HfO2 (#31) by RPA@r2SCAN (remark: doubtful: it includes the strain energy of another functional's geometry) => formation energy -3.7 eV per atom [experiment: HfO2 (phase not stated): formation enthalpy = -273.6 kcal/mol (298.15 K, combustion calorimetry)]